DFT results

| crystal | space group | case | theory | remark | relative energy per cell of 70 atoms (reference spin state: largest moment 0.44 μB, sum of moments 0.74 μB) [eV] |
|---|---|---|---|---|---|
| tantalum monophosphide | I4_1md | freestanding [100]-oriented nanowire, 2.05 nm in diameter,, one 70-atom Ta35P35 unit per period, alternative magnetic configuration with atomic moments totaling 0.52 μB, the largest 0.44 μB | r2SCAN | partly reconstructed from the ideal cut; magnetic here, unlike the bulk, perhaps spuriously | 0.003 |